Within r²SCAN+rVV10, rhombohedral W3Te4 (R-3) is found to have a ratio of absorption cross-section to particle volume for a small sphere suspended in water at wavelengths of 400 to 700 nm of 8.3 μm²/μm³ and a ratio of absorption cross-section to particle volume for a small sphere suspended in water at wavelengths of 700 to 1350 nm of 5.8 μm²/μm³.

Within HSE06 hybrid DFT, KBCF6 (P21/c) is found to have a computed bandgap of 9.19 eV.

orthorhombic Au10SrGe2 (Fmmm) was studied in r2SCAN meta-GGA, where its average partial charge on strontium by Bader partitioning equals 1.50 e, its average partial charge on gold by Bader partitioning equals -0.23 e and its average partial charge on germanium by Bader partitioning equals 0.40 e.

monoclinic Pd2Sr3As4 (C2/m) was studied in r2SCAN meta-GGA, where its average volume of strontium atoms by Bader partitioning equals 19.1 Å³, its average volume of palladium atoms by Bader partitioning equals 24.9 Å³ and its average volume of arsenic atoms by Bader partitioning equals 27.1 Å³.

tetragonal GaCu3Y2Ge4 (P-4m2) was studied in r2SCAN meta-GGA, where its ρ_calc equals 6.98 g/cc.

Within r2SCAN meta-GGA, rhombohedral SrBaNBr (R3m) is found to have a r2SCAN gap without SOC of 2.08 eV.

orthorhombic Rb5SbO4Br2 (Amm2) was studied in r²SCAN+rVV10, where its formation energy from the elements equals -1.76 eV/atom.

Within r2SCAN meta-GGA, tetragonal CaAgRb2F6 (P4/mmm) is found to have a net spin moment of 0.00 μB per atom.